crystal & symmetry & system & theory & remark & result \\
\hline
hexagonal niobium diboride & - & (10$\bar{1}$0) plane strained biaxially by -1.6% & r²SCAN & - & D(E) averaged from about 0.2 eV below to about 0.2 eV above E$_{F}$ 0.313 states/eV per atom; avg. Fermi velocity v$_{F}$ 8.799 10⁵ m/s; strain-induced change in total energy 9.728 meV atom⁻¹; average in-plane normal stress (+ tensile, − compressive) -10.92 GPa \\
Ca$_{2}$RhCuGa & Imm2, No. 44 & external pressure of 2 GPa & r2SCAN+SOC & - & D(E) averaged from about 0.2 eV below to about 0.2 eV above E$_{F}$ 0.476 states/eV per atom \\
CrNi$_{5}$ & P$\bar{6}$2m, No. 189 & - & LDA & - & D(E) averaged from about 0.2 eV below to about 0.2 eV above E$_{F}$ 1.483 states/eV per atom; max. atomic spin moment m$_{s}$ 0.000 μ_B \\
TaAgCo$_{2}$ & P4/mmm, No. 123 & - & HSE & doubtful: the average over energy may be far from the value at the Fermi level itself, and can even change the other way & D(E) averaged from about 0.2 eV below to about 0.2 eV above E$_{F}$ 0.113 states/eV per atom \\
Ti$_{2}$VPd$_{3}$Ge$_{3}$ & Amm2, No. 38 & - & r²SCAN & not the ground state; doubtful & D(E) averaged from about 0.2 eV below to about 0.2 eV above E$_{F}$ 0.667 states/eV per atom \\
Mo$_{3}$Co & Pm$\bar{3}$n, No. 223 & - & LDA & - & D(E) averaged from about 0.2 eV below to about 0.2 eV above E$_{F}$ 1.239 states/eV per atom; spin polarization near the Fermi level -25.08 %; max. atomic spin moment m$_{s}$ 0.909 μ_B \\
WRuPtPd & Pmmm, No. 47 & - & SCAN & - & D(E) averaged from about 0.2 eV below to about 0.2 eV above E$_{F}$ 0.817 states/eV per atom; avg. Fermi velocity v$_{F}$ 3.357 10⁵ m/s \\
Sc3AgAl2 & P4/mmm & on the lattice of Sc3CuAl2 & GGA-PBEsol & - & D(E) averaged from about 0.2 eV below to about 0.2 eV above E$_{F}$ 0.656 states/eV per atom \\
LaPdAs & P6$_{3}$/mmc, No. 194 & - & GGA-PBEsol & - & D(E) averaged from about 0.2 eV below to about 0.2 eV above E$_{F}$ 0.437 states/eV per atom \\
ordered Hf$_{0.5}$Zr$_{1.5}$Ag & P4mm, No. 99 & - & r2SCAN+D3(BJ)-ATM & - & D(E) averaged from about 0.2 eV below to about 0.2 eV above E$_{F}$ 0.499 states/eV per atom \\
Ir2CoNi & C2/m & +0.75% uniaxial strain along [100] & HSE & - & D(E) averaged from about 0.2 eV below to about 0.2 eV above E$_{F}$ 0.410 states/eV per atom; spin polarization near the Fermi level -23.57 %; max. atomic spin moment m$_{s}$ 2.394 μ_B; strain-induced change in total energy 1.014 meV atom⁻¹; uniaxial stress (tension positive) 3.184 GPa \\
ZnPt5 & C2/m & - & AM05 & - & D(E) averaged from about 0.2 eV below to about 0.2 eV above E$_{F}$ 1.056 states/eV per atom \\
MgMoAu2 & P4/mmm & - & HSE & doubtful & D(E) averaged from about 0.2 eV below to about 0.2 eV above E$_{F}$ 0.333 states/eV per atom \\
ordered AgGaS$_{0.5}$Se$_{1.5}$ & R3m, No. 160 & - & BEEF-vdW & - & D(E) averaged from about 0.2 eV below to about 0.2 eV above E$_{F}$ 0.765 states/eV per atom \\
Mg$_{2}$Sc$_{2}$Cu$_{4}$B & I4/mmm, No. 139 & - & HSE & - & D(E) averaged from about 0.2 eV below to about 0.2 eV above E$_{F}$ 0.414 states/eV per atom \\
Si$_{4}$GeC$_{3}$ & P$\bar{4}$3m, No. 215 & - & optB88-vdW & - & D(E) averaged from about 0.2 eV below to about 0.2 eV above E$_{F}$ 0.104 states/eV per atom \\
V$_{6}$Zn$_{2}$C & I4/mmm, No. 139 & - & HSE & - & D(E) averaged from about 0.2 eV below to about 0.2 eV above E$_{F}$ 0.235 states/eV per atom \\
Zr$_{2}$Ge & P4/nmm, No. 129 & - & r2SCAN+SOC & - & D(E) averaged from about 0.2 eV below to about 0.2 eV above E$_{F}$ 0.634 states/eV per atom \\
V$_{4}$Au & I4/m, No. 87 & with the lattice vectors of Ta$_{4}$Au & LDA & - & D(E) averaged from about 0.2 eV below to about 0.2 eV above E$_{F}$ 1.266 states/eV per atom \\
Hf2Mo2C3N & Pmmm & - & r²SCAN & - & D(E) averaged from about 0.2 eV below to about 0.2 eV above E$_{F}$ 0.282 states/eV per atom \\
V$_{3}$Se$_{2}$ & I4/mmm, No. 139 & - & vdW-DF3-opt2 & - & D(E) averaged from about 0.2 eV below to about 0.2 eV above E$_{F}$ 0.696 states/eV per atom \\
MoNi$_{2}$Ga & P4/mmm, No. 123 & - & LDA & - & D(E) averaged from about 0.2 eV below to about 0.2 eV above E$_{F}$ 0.822 states/eV per atom \\
HfFe$_{5}$ & Cmmm, No. 65 & - & r²SCAN & - & D(E) averaged from about 0.2 eV below to about 0.2 eV above E$_{F}$ 0.723 states/eV per atom; spin polarization near the Fermi level -46.66 %; max. atomic spin moment m$_{s}$ 2.734 μ_B \\
MgCaAuAg & F$\bar{4}$3m, No. 216 & - & HSE & - & D(E) averaged from about 0.2 eV below to about 0.2 eV above E$_{F}$ 0.375 states/eV per atom; avg. Fermi velocity v$_{F}$ 10.02 10⁵ m/s; G$_{H}$ 12.66 GPa; Young's modulus (Voigt–Reuss–Hill average) 35.24 GPa; elastic stiffness coefficient c$_{11}$ 73.45 GPa; elastic stiffness coefficient c$_{12}$ 44.30 GPa \\
Ta$_{2}$CN & P3m1, No. 156 & - & LDA & - & D(E) averaged from about 0.2 eV below to about 0.2 eV above E$_{F}$ 0.599 states/eV per atom; avg. Fermi velocity v$_{F}$ 3.443 10⁵ m/s \\
CsZn4BiAs2 & P4/mmm & +2% uniaxial strain along [001] & LDA & - & D(E) averaged from about 0.2 eV below to about 0.2 eV above E$_{F}$ 0.199 states/eV per atom; strain-induced change in total energy 1.532 meV atom⁻¹; uniaxial stress (tension positive) 0.681 GPa \\
Rh$_{2}$In$_{2}$Sn & P$\bar{3}$m1, No. 164 & (0001) plane strained biaxially by +3% & GGA-PBEsol & - & D(E) averaged from about 0.2 eV below to about 0.2 eV above E$_{F}$ 0.498 states/eV per atom; strain-induced change in total energy 24.86 meV atom⁻¹; average in-plane normal stress (+ tensile, − compressive) 6.740 GPa \\
Ca4Ni & Pm-3m & - & r²SCAN & - & D(E) averaged from about 0.2 eV below to about 0.2 eV above E$_{F}$ 0.682 states/eV per atom; direction-averaged Drude plasma frequency 3.389 eV; directionally averaged resistivity–mean free path product 21.79 10⁻¹⁶ Ω m² \\
InHfZn & I4mm, No. 107 & - & HSE & - & D(E) averaged from about 0.2 eV below to about 0.2 eV above E$_{F}$ 0.441 states/eV per atom; avg. Fermi velocity v$_{F}$ 6.331 10⁵ m/s \\
nickel monosilicide & P4/nmm, No. 129 & with the lattice vectors of PdSi & MS1 & - & D(E) averaged from about 0.2 eV below to about 0.2 eV above E$_{F}$ 0.356 states/eV per atom; avg. Fermi velocity v$_{F}$ 5.481 10⁵ m/s \\
Nb$_{3}$Al$_{5}$ & Pmmm, No. 47 & - & LDA+SOC & - & D(E) averaged from about 0.2 eV below to about 0.2 eV above E$_{F}$ 0.562 states/eV per atom \\
NiInAs & P4/nmm & - & GGA-PBEsol & - & D(E) averaged from about 0.2 eV below to about 0.2 eV above E$_{F}$ 0.416 states/eV per atom; direction-averaged Drude plasma frequency 4.819 eV; in-plane Drude plasma frequency 4.758 eV; Drude plasma energy ħω_p along the c axis 4.938 eV; directionally averaged resistivity–mean free path product 13.31 10⁻¹⁶ Ω m²; ρλ perpendicular to the c-axis 13.98 10⁻¹⁶ Ω m² \\